Within TASK, a V_As–2H complex near the Al2O3/As-terminated GaAs(001) interface (depth 0.7 Å in the GaAs, upper As-terminated (001) face against Al2O3, interface 1) (remark: one site in one model; the same calculation in HSE06 missed its lab check) is found to have a +1/-1 CTL relative to the GaAs VBM of 0.29 eV.